Simulation summary

ordered ZnSe0.25S0.75 (#215), silver at the zinc position, chemically ordered alloy by DD-RSH-CAM -> nearest-neighbour distance dNN of Ag (neighbour: S), charge +1 2.40 Å, off-center displacement of Ag (charge state +1) 0.19 Å, nearest-neighbour distance dNN of Ag (neighbour: S), charge 0 2.44 Å, off-center displacement of Ag (charge state 0) 0.11 Å, nearest-neighbour distance dNN of Ag (neighbour: S), charge -1 2.47 Å, off-center displacement of Ag (charge state -1) 0.12 Å